Simulation summary

Q: What does SCAN give for a sheet of SnGeC2 (remark: doubtful: it includes the strain energy of another functional's geometry)?
A: The alloy formation energy referenced to the corresponding GeC and SnC sheets is 51.32 meV per atom.